Simulation summary

AgPtHf4 in P4/mmm
functional: MACE-MPA-0 (machine-learned potential)
elastic constant C44: 84.47 GPa
Poisson's ratio (Hill average): 0.329
longitudinal speed of sound in a polycrystal: 3.876 km/s
transverse speed of sound in a polycrystal: 1.958 km/s
elastic Debye temperature: 240.9 K

Ba2Ge in Fm-3m
functional: r2SCAN
Poisson's ratio (Hill average): 0.281
longitudinal speed of sound in a polycrystal: 2.889 km/s
transverse speed of sound in a polycrystal: 1.595 km/s
elastic Debye temperature: 151.2 K

Ga2CrS4 in P-3m1, biaxially strained by +0.75% in the (0001) plane
functional: LDA
net moment: 0.47 μB per atom

In3Hg3As2PSe3 in Cm, biaxially strained by +4.5% in the (010) plane
functional: HISS+SOC
calculated band gap: 0.24 eV